DFT results

* wurtzite GaN, Al-on-Ga substitution neighboring the Ga vacancy (AlGa–VGa), charge -1, spin 1, about C1 symmetry, nucleus: Ga with 4 N at 1.92 to 1.96 Å, 1.92 Å from the atom with the most spin, the highest in isotropic coupling's size of 3 such: HSE (remark: the isotropic part lacks core polarization) isotropic hyperfine parameter a(⁶⁹Ga) -51.4 MHz, Ga-69 dipolar hyperfine constant A_dip (A∥ = A_iso + 2A_dip) 0.51 MHz